First-principles data

When Sc on Hf's site next to W on Hf's site in monoclinic HfO2 (P21/c) (charge +2, spin 1/2, about C1 symmetry) is calculated with r2SCAN on HSE06 geometries, the net unpaired spin on all hafnium atoms combined is -0.04 electrons, the net unpaired spin on all oxygen atoms combined is 1.05 electrons, the net unpaired spin on all scandium atoms combined is -0.01 electrons and the net unpaired spin on all tungsten atoms combined is 0.00 electrons.